Simulation summary

amorphous gallium-zinc oxide (2:1 Ga:Zn), H atom (neighbours Ga at 1.56 Å (which has 3 O); nearest O at 2.66 and 2.70 Å) at an O vacancy holding one H (charge +1; as H on metal; the missing O was bonded to 3 Ga; nearest metals Ga at 1.6 Å, Ga at 2.7 Å, Ga at 3.2 Å, Ga at 3.4 Å and Zn at 3.4 Å) | HSE06 on r²SCAN geometries (remark: such values missed their lab check, which had only other elements; a learned potential made the glass) | quadrupole coupling C_Q of ²H 0.073 MHz | field-gradient asymmetry η 0.09
oxygen vacancy in amorphous In–Si–Zn–O (In:Si:Zn = 3:1:2), averaged over sites | DD-PBE0 (remark: a learned potential made the glass; leaves out levels buried in the valence band, so may be too shallow; some of its traps are shallow in r2SCAN, and may ionise in a larger cell) | filled Kohn-Sham defect level relative to the conduction band minimum (charge 0) -2.12 eV
aqueous wet-etch step in which water breaks the Si-Br bond of the post-halogen-etch silicon model cluster Si(SiH3)3-Br, pure water, 6 explicit water molecules added, via the associative pathway | r²SCAN-D4/SMD//B3LYP-D4 (remark: this method missed its lab check; rough, as its top isn't a saddle) | Gibbs energy barrier at 25 °C (largest rise from the reactants or any minimum reached first) 27.3 kJ/mol | log10 of the Eyring rate per bond in s⁻¹ (25 °C, in pure water) 8.0
the reaction Si2H6* → 2 SiH3* on Si/Ti-terminated Ti5Si3(0001) | RPBE//rev-vdW-DF2 (remark: the program warned about an electronic state; it probably has a faster way to split; no saddle, as the path falls straight to the products) | energy of the proposed path's top above the adsorbed reactant 0.29 eV | energy of the proposed path's top relative to the gas-phase reactant -1.39 eV
amorphous indium-zinc oxide (2:1 In:Zn), In atom (bonded to 5 O; 3.16 Å from the defect) at interstitial H (charge -1; as H on metal; nearest metals In at 1.8 Å, In at 1.8 Å, In at 3.2 Å, In at 3.5 Å and In at 3.6 Å) | r²SCAN (remark: not checked against measurements; a learned potential made the glass; usually not the lowest form at this charge; includes a lasting rearrangement of the glass; without the cell's charged background, about 0.2 eV higher per unit of positive charge; with the core hole its sign may differ) | initial-state In 1s binding-energy shift (relative to its element's mean in the defect-free film) 0.22 eV | initial-state In 1s binding-energy shift (relative to the same atom without the defect) 0.04 eV
first transition state (TS1) along the pathway by which HCl breaks the Al–P bond of Al(OH)2(H2O)-PH2 (a cluster representing AlP) in water, 3 further explicit waters, etchant at 1 mol/L, its parts already together, a path on which the metal first binds the new group; at this point: Al-Cl forms | ωB97M-V/SMD//B3LYP-D4 | Al-P Wiberg bond order (bond to the leaving group) 0.83 | intrinsic atomic orbital charge on the central Al 1.28 e | intrinsic atomic orbital charge on the leaving P -0.35 e | Al-Cl Wiberg bond order (forming bond) 0.21
hydroxylated α-phase Al2O3(0001) at 15.3 bridging OH per nm², reaction O-H* + NbF5 → O-NbF4* + HF (first ligand exchange), A_cell = 1.37 nm² | r²SCAN+rVV10 | highest occupied level of the slab (before the step, relative to vacuum) -5.57 eV | lowest unoccupied level of the slab (before the step, relative to vacuum) -0.59 eV | change in the cell's outward dipole (at the transition state, from the surface before the step) -1.19 e Å
the reaction Al(CH3)(Cp)* → Al(CH3)* + (Cp)* on Al/Ru-terminated RuAl(110) | rev-vdW-DF2 (remark: this method missed its lab check; an adsorbate's ring lies on the surface, and has nearly left its metal) | activation barrier from the adsorbed reactant 0.11 eV